Simulation summary

Ru(acac)2(CO)₂* → Ru(CH₃C(O)CHC(CH₂)O)(acac)(CO)₂* + H* (acac = acetylacetonate) on Ru(0001) with a preadsorbed NH layer of 3.8 per nm², 1.59 nm² cell, acac: acetylacetonate; harmonic transition-state theory on rev-vdW-DF2 (remark: this method missed its lab check on clean surfaces' barriers; may be too fast, as any rise to the separated fragments isn't counted); log₁₀ of the forward rate constant kf (s⁻¹) at 200 °C: 13.0; log₁₀ of the forward rate constant kf (s⁻¹) at 300 °C: 13.1; log₁₀ of the forward rate constant kf (s⁻¹) at 400 °C: 13.1
SiHCl₃* → SiHCl₂* + Cl* on O-precovered, Si-terminated tetragonal WSi₂(112) (12.9 O/nm²), 1.24 nm² cell; harmonic transition-state theory on optB88-vdW//rev-vdW-DF2 (remark: the same calculation in rev-vdW-DF2 missed its lab check on clean surfaces' barriers; the surface itself rearranges; may include a further rebuilding of the surface; the barrier may be too low, as DFT didn't follow the whole path); log₁₀ of the forward rate constant kf (s⁻¹) at 200 °C: -1.3; log₁₀ of the forward rate constant kf (s⁻¹) at 300 °C: 1.1; log₁₀ of the forward rate constant kf (s⁻¹) at 400 °C: 2.8; log10 kb (s⁻¹ per site, unit coverages) at 300 °C: -3.3; log10 γ (reaction probability per gas-phase collision with the surface, no blocking by the layer, 300 °C): -9.7